Compound & Space group & System & Functional & Remark & Result \\
\hline
hexagonal yttrium indium oxide & P6$_3$cm & O$_\text{i}$ center & r²SCAN with HSE06 band edges & further charges may be stable & no-phonon line energy for hole trapping by the defect in charge state -2 2.16 eV \\
strontium indate & Pnma & Co$_\text{In}$ center, 4c site (0.08, 0.25, 0.89) & r²SCAN with HSE06 band edges & further charges may be stable & no-phonon line energy for hole trapping by the defect in charge state 0 1.75 eV; structural relaxation energy after a defect of charge 0 captures a hole 0.64 eV; average phonon energy ⟨ħω⟩ for hole trapping at a defect of charge 0 47 meV; Huang–Rhys factor S (lower bound, hole capture, q = 0) 13.5; classical energy barrier for hole capture by multiphonon emission at charge 0 0.48 eV; vertical emission energy for radiative hole capture by the 0 state 1.11 eV \\
MgBeSe2 & I-42d & interstitial Mg & r²SCAN with HSE06 band edges & further charges may be stable & no-phonon line energy for hole trapping by the defect in charge state 0 2.41 eV; structural relaxation energy after a defect of charge 0 captures a hole 0.74 eV; average phonon energy ⟨ħω⟩ for hole trapping at a defect of charge 0 42 meV; Huang–Rhys factor S (lower bound, hole capture, q = 0) 17.6; classical energy barrier for hole capture by multiphonon emission at charge 0 0.96 eV; vertical emission energy for radiative hole capture by the 0 state 1.68 eV \\
Tb3WO6(BO3) & P63 & W on Tb's site & r²SCAN with HSE06 band edges & - & no-phonon line energy for hole trapping by the defect in charge state +2 2.94 eV; structural relaxation energy after a defect of charge +2 captures a hole 1.12 eV; average phonon energy ⟨ħω⟩ for hole trapping at a defect of charge +2 70 meV; Huang–Rhys factor S (lower bound, hole capture, q = +2) 15.9; classical energy barrier for hole capture by multiphonon emission at charge +2 0.74 eV; vertical emission energy for radiative hole capture by the +2 state 1.82 eV \\
natrotantite (Na$_2$O$_{11}$Ta$_4$) & - & Ni$_\text{Ta}$ center, at (0.36, 0, 0.25) on a 18e lattice site & r²SCAN with HSE06 band edges & further charges may be stable & no-phonon line energy for hole trapping by the defect in charge state -3 2.52 eV; structural relaxation energy after a defect of charge -3 captures a hole 0.89 eV; average phonon energy ⟨ħω⟩ for hole trapping at a defect of charge -3 73 meV; Huang–Rhys factor S (lower bound, hole capture, q = -3) 12.1; classical energy barrier for hole capture by multiphonon emission at charge -3 0.75 eV; vertical emission energy for radiative hole capture by the -3 state 1.63 eV \\
cubic scandium oxide & Ia$\bar{3}$ & W$_\text{i}$ center & r²SCAN with HSE06 band edges & further charges may be stable & no-phonon line energy for hole trapping by the defect in charge state +2 2.92 eV \\
calcium fluoride & Fm$\bar{3}$m & vanadium-on-Ca substitution & r²SCAN with HSE06 band edges & - & no-phonon line energy for hole trapping by the defect in charge state 0 5.64 eV; structural relaxation energy after a defect of charge 0 captures a hole 2.04 eV; average phonon energy ⟨ħω⟩ for hole trapping at a defect of charge 0 42 meV; Huang–Rhys factor S (lower bound, hole capture, q = 0) 48.2; classical energy barrier for hole capture by multiphonon emission at charge 0 1.60 eV; vertical emission energy for radiative hole capture by the 0 state 3.61 eV \\
Ba$_2$BiLaO$_6$ & C2/m & Bi$_\text{La}$ center & r²SCAN with HSE06 band edges & further charges may be stable & zero-phonon energy for electron capture at a centre of charge +1 1.87 eV; Franck–Condon shift for electron capture at charge +1 0.58 eV; avg. phonon energy (e⁻ capture at q = +1) 63 meV; lower-bound Huang-Rhys factor for capture of an electron by the defect with charge +1 9.2; classical CC-diagram barrier to nonradiative electron trapping by a defect of charge +1 0.73 eV; luminescence band maximum for radiative capture of an electron by the defect with charge +1 1.29 eV \\
GeO$_6$SrTe & P312 & Te$_\text{Ge}$ center & r²SCAN with HSE06 band edges & further charges may be stable & no-phonon line energy for hole trapping by the defect in charge state 0 3.19 eV; structural relaxation energy after a defect of charge 0 captures a hole 1.31 eV; average phonon energy ⟨ħω⟩ for hole trapping at a defect of charge 0 58 meV; classical energy barrier for hole capture by multiphonon emission at charge 0 0.67 eV; vertical emission energy for radiative hole capture by the 0 state 1.88 eV; emission FWHM at room temperature for hole capture in charge state 0 0.72 eV \\
Nb$_3$O$_{24}$Sc$_{11}$ & P1 & O$_\text{i}$ center & r²SCAN with HSE06 band edges & - & zero-phonon energy for electron capture at a centre of charge +1 3.67 eV; Franck–Condon shift for electron capture at charge +1 0.90 eV; avg. phonon energy (e⁻ capture at q = +1) 69 meV; classical CC-diagram barrier to nonradiative electron trapping by a defect of charge +1 2.13 eV; luminescence band maximum for radiative capture of an electron by the defect with charge +1 2.77 eV; emission FWHM at room temperature for electron capture in charge state +1 0.63 eV \\
double perovskite InO$_6$Sr$_2$Ta & - & Va$_\text{In}$ center & r²SCAN with HSE06 band edges & - & zero-phonon energy for electron capture at a centre of charge -2 4.38 eV; Franck–Condon shift for electron capture at charge -2 1.45 eV; avg. phonon energy (e⁻ capture at q = -2) 49 meV; lower-bound Huang-Rhys factor for capture of an electron by the defect with charge -2 29.4; classical CC-diagram barrier to nonradiative electron trapping by a defect of charge -2 1.47 eV; luminescence band maximum for radiative capture of an electron by the defect with charge -2 2.93 eV \\
B$_4$CaS$_7$ & Pmn2$_1$ & B$_\text{i}$ center & r²SCAN with HSE06 band edges & further charges may be stable & zero-phonon energy for electron capture at a centre of charge 0 1.92 eV; Franck–Condon shift for electron capture at charge 0 0.31 eV; avg. phonon energy (e⁻ capture at q = 0) 63 meV; luminescence band maximum for radiative capture of an electron by the defect with charge 0 1.61 eV; emission FWHM at room temperature for electron capture in charge state 0 0.36 eV \\
CN$_4$Si$_2$ & Aea2 & Co$_\text{C}$ center & r²SCAN with HSE06 band edges & - & no-phonon line energy for hole trapping by the defect in charge state -1 3.11 eV; structural relaxation energy after a defect of charge -1 captures a hole 1.06 eV; average phonon energy ⟨ħω⟩ for hole trapping at a defect of charge -1 55 meV; vertical emission energy for radiative hole capture by the -1 state 2.05 eV; emission FWHM at room temperature for hole capture in charge state -1 0.64 eV \\
O$_4$SeTe & Cc & Nb$_\text{Te}$ center & r²SCAN with HSE06 band edges & - & no-phonon line energy for hole trapping by the defect in charge state -3 2.38 eV; structural relaxation energy after a defect of charge -3 captures a hole 0.66 eV; average phonon energy ⟨ħω⟩ for hole trapping at a defect of charge -3 51 meV; vertical emission energy for radiative hole capture by the -3 state 1.72 eV; emission FWHM at room temperature for hole capture in charge state -3 0.50 eV \\
tungstenite (tungsten disulfide) & P6$_3$/mmc & W$_\text{S}$ center & r²SCAN+rVV10 with HSE06 band edges & further charges may be stable & zero-phonon energy for electron capture at a centre of charge +1 0.98 eV; Franck–Condon shift for electron capture at charge +1 0.11 eV; avg. phonon energy (e⁻ capture at q = +1) 19 meV; luminescence band maximum for radiative capture of an electron by the defect with charge +1 0.87 eV; emission FWHM at room temperature for electron capture in charge state +1 0.18 eV \\
strontium gallate & P2$_1$/c & O$_\text{i}$ center & r²SCAN with HSE06 band edges & further charges may be stable & no-phonon line energy for hole trapping by the defect in charge state -2 3.08 eV; structural relaxation energy after a defect of charge -2 captures a hole 1.23 eV; average phonon energy ⟨ħω⟩ for hole trapping at a defect of charge -2 44 meV; Huang–Rhys factor S (lower bound, hole capture, q = -2) 28.0; classical energy barrier for hole capture by multiphonon emission at charge -2 0.69 eV; vertical emission energy for radiative hole capture by the -2 state 1.85 eV \\